Calculated properties

| crystal | system | functional | remark | lowest unoccupied orbital energy of the slab on the vacuum scale after the step, once any gaseous product has left [eV] |
|---|---|---|---|---|
| (101)-oriented alpha-cristobalite SiO2 with a silanol number of 4.9 OH/nm2 (all single silanols) | reaction Mg-O-H* + Ti(OMe)4 → Mg-O-Ti(OMe)3* + MeOH (next cycle's ligand exchange; following O-H* + MgCp2 → O-Mg(C5H5)* + CpH and then O-Mg(C5H5)* + H2O → O-Mg(OH)* + CpH; the grafted Mg is bonded to two O and one OH of the surface), 1.63 nm² cell | HSE06-D3(BJ)//r2SCAN+rVV10 | the starting surface has a lower form | -1.58 |
| 2×1-reconstructed silicon (100) surface with each dimer capped by one OH and one H, every OH at the same end along the row | reaction O-H* + AlMe2(OiPr) → O-AlMe(OiPr)* + CH4 (first ligand exchange), 1.18 nm² cell | HSE06-D3(BJ)//r2SCAN+rVV10 | its k-points omit Γ, so the gap may be too wide | -2.94 |